Lu$_{2}$CI$_{2}$ (R$\bar{3}$m) by r2SCAN+rVV10 -> energy above the convex hull 0.0 meV/atom, cohesive energy 5.13 eV atom⁻¹, density ρ 8.11 g/cm³, ΔE$_{f}$ with SOC -1.159 eV atom⁻¹
scheelite-type ScVO4 (I41/a) by r2SCAN -> average electron effective mass 4.00 m_e
SrLaPt2Ga2 (P-3m1) by r2SCAN -> average Bader volume of Sr 19.4 Å3, average Bader volume of La 21.2 Å3, average Bader volume of Pt 30.6 Å3, average Bader volume of Ga 19.6 Å3
Li$_{2}$ZnSiSe$_{4}$ (I$\bar{4}$) by r2SCAN -> volume 22.7 Å^3/atom